First-principles data

1. Sr3BAsO3 (P6_3/mmc): DFT-PBE volume 20.0 Å³/atom
2. ZnAl2ZrN4 (Pm): DFT-PBE (remark: doubtful: it includes the strain energy of another functional's geometry) formation energy -1.01 eV/atom
3. Pb2BiVO6 (P4/mmm): rev-vdW-DF2 (remark: not the ground state) density of states at the Fermi level 0.141 states/eV per atom, spin polarisation near the Fermi level 61.64 %, largest spin moment on one atom 0.934 μB
4. LiBiO2 (P4mm), biaxially strained by +4.5% in the (100) plane, cell otherwise fixed: MACE-MPA-0+D3(BJ) (machine-learned potential) energy relative to the unstrained cell 15.00 meV/atom, mean in-plane stress, positive in tension 3.448 GPa